First-principles data

interstitial C at an asymmetric Σ75 (3 -4 0)/(2 -11 10) GB in fcc Ir, 52.2°, site ranked 113 of 160 from the most stable by a learned potential, 0.9 solute atoms per nm²; LAK + Landauer transport (remark: the same calculation in r2SCAN missed its lab check on pure metals' clean boundaries); specific resistance added to the clean boundary's: 0.062 fΩ m²; specific resistance: 0.678 fΩ m²; mean electron reflection probability (incident from the (3 -4 0) grain): 57.8 %; mean electron reflection probability (incident from the (2 -11 10) grain): 57.1 %; Landauer conductance per area: 0.8471 ×10¹⁵ S/m²